DFT results

| Compound | Space group | System | Functional | Remark | Work function [eV] | measured |
|---|---|---|---|---|---|---|
| B2 PdAl(110) | Pm-3m, cubic | d_slab = 6.5 Å | optB88-vdW | - | 4.64 | - |
| MnPtAs(110) | F-43m, cubic | d_slab = 4.2 Å | PBEsol | - | 4.51 | - |
| Si3C2Ge(100) | I-4m2, tetragonal | d_slab = 9.8 Å | PBE | - | 4.52 | - |
| B2 MgSc | Pm-3m | (110) surface, 10.1 Å film | RPBE | - | 3.65 | - |
| TaSnS2Se2 | Pm, monoclinic | ultrathin sheet, 2L | r²SCAN+D3(BJ) | doubtful | 5.34 | - |
| TiMoSi2 | - | (100) film, about 8 Å thick (on the ordered crystal's own axes), with Zr for the outermost Ti | rev-vdW-DF2 | - | 4.09 | - |
| Ta2CSe(010) | Imm2, orthorhombic | d_slab = 8.1 Å | PBEsol | - | 4.58 | - |
| PtAgCuZn(110) | Pmm2, orthorhombic | d_slab = 6.7 Å | r2SCAN | doubtful: the k-mesh, or the interpolation on it, may be too coarse | 4.85 | - |
| GaSb-I(110) | - | d_slab = 6.5 Å | SCAN | - | 4.70 | work function 4.55 eV (single crystal, (110) face, p-type) |
| Pt2Si3 | P63/mmc | (0001) surface, 6.0 Å film | PBE | - | 4.25 | - |
| PdNi | C2/m | (100) surface, 17.1 Å film | PBEsol | - | 5.18 | - |
| O3-NaCoO2(11-20) | - | d_slab = 8.7 Å | PBEsol | - | 3.32 | - |